additional O atom in a-Ta2N, mean over cells
functional: r2SCAN meta-GGA
remark: not checked against measurements; a learned potential made the glass
zero-point correction to the activation energy of permeation (from triplet O2 gas): 0.02 eV

additional N atom in a-Ti42Si8N50, mean over cells
functional: r2SCAN meta-GGA
remark: not checked against measurements; exchange with the host's own atoms wasn't searched, and may be easier; a learned potential made the glass
zero-point correction to the activation energy of permeation (from N2 gas): -0.01 eV

additional Cl atom in a-Ti37Al27C36, mean over cells
functional: r2SCAN meta-GGA
remark: not checked against measurements; a learned potential made the glass
zero-point correction to the activation energy of permeation (from Cl2 gas): 0.02 eV

additional H atom in a-Pd78Cu6Si16, mean over cells
functional: r2SCAN meta-GGA
remark: this method missed its lab check on diffusion barriers; a learned potential made the glass
zero-point correction to the activation energy of permeation (from H2 gas): 0.03 eV

additional H atom in a-MoN, mean over cells
functional: r2SCAN meta-GGA
remark: not checked against measurements; an unconverged hop may be higher; a learned potential made the glass
zero-point correction to the activation energy of permeation (from H2 gas): 0.04 eV
zero-point correction to the activation energy of diffusion: -0.09 eV